With rev-vdW-DF2 with HSE06 band edges, we obtain for interstitial Pd in bixbyite In2O3 (Ia-3) (with the pure elements as reservoirs) (remark: a lower state may be missing; not checked against measurements) an E_form (E_F at midgap) of 2.18 eV and a thermodynamically stable charge state at E_F = E_VBM + E_g/2 of 2 e.

With DFT-HSE06, we obtain for B on N's site next to interstitial H in h-BN (P63/mmc) (at the measured lattice, charge -1, Cs symmetry, local vibrational mode: the only one, mainly a stretch of B-H) a harmonic vibrational wavenumber of 2523 1/cm.

With DFT-HSE06, we obtain for oxygen vacancy near the a-Al2O3/a-SiO2 interface (2.1 Å into the amorphous Al2O3 from interface 1) (remark: one site in one model; a metastable level; an unsure charge correction; a lower structure may be missing; this method missed its lab check) a (+2/+1) charge transition level above the VBM of amorphous Al2O3 of 4.38 eV.

With ωB97M(2)//PBE0-D3(BJ), we obtain for the gas-phase reaction TaCl4(NMe2) → TaCl3(NMe2) + Cl a ΔH_diss(298 K) of the bond of 368.4 kJ mol⁻¹.

With HSE06 on r2SCAN+rVV10 geometries, we obtain for zinc blende AlN with In on 16.7% of the cation sites (stress-free, one quasi-random Al40In8N48 cell) (remark: not checked against measurements) a VBM relative to wurtzite, aligned at the anions of -0.14 eV and a LUMO level relative to the wurtzite phase's LUMO, aligned at the anions of -0.21 eV.

Calculations on an unsupported (112) nanosheet comprising 8 cationic layers of t-ZrO2 (P42/nmc) (indexed on a 3.6 × 3.6 × 5.2 Å cell, at +3% biaxial strain, bare) with r2SCAN on r2SCAN+rVV10 geometries (remark: not checked against measurements; it may have no barrier to the lower form; only metastable) yield a surface energy (mean of both faces, relative to the equally strained crystal) of 1.60 J/m2, a ΔE vs. unstrained bulk m-phase (P21/c) of 608.3 meV per cation and an absolute vacuum-level difference between the two surfaces of 0.01 eV.

Calculations on Co at the Σ9 (221)[1-10] symmetric tilt grain boundary in fcc Cu (substituting for Cu, 2.61 solute atoms per nm²) with LDA + Landauer transport (remark: the same calculation in r2SCAN missed its lab check on pure metals' clean boundaries; the solute hardly binds there; the solute's site lies off the boundary plane; the functionals differ widely on the added resistance; what a magnetic solute adds depends strongly on the functional; may not be converged) yield a Δγ_GB (specific resistance change from the clean GB) of 0.22 fΩ m², a specific resistance (resistance × area) of 0.462 fΩ m², a ⟨R⟩, average electron reflection probability of 34.5 % and a Landauer conductance per unit area of 0.7476 ×10¹⁵ S/m².

With DFT-r2SCAN, we obtain for a freestanding 0.73-nm-thick (111)-oriented thin film of W (Im-3m) (8 atomic layers) (remark: magnetic here, unlike the bulk, perhaps spuriously) a relaxed interlayer spacing d_1,2 (layers numbered from the top) of 0.737 angstrom, a relaxed interlayer spacing d_2,3 (layers numbered from the top) of 0.727 angstrom and a relaxed interlayer spacing d_3,4 (layers numbered from the top) of 1.058 angstrom.